DFT results

crystal & system & theory & zero-point energy [kJ/mol] & harmonic wavenumber of the symmetric stretch of the bonds to Cu [cm-1] & coordination number of Cu \\
\hline
aqueous [CuBr2]⁻ & linear, singlet & B3LYP-D4/C-PCM with no outer waters & 3.8 & 172 & 2 \\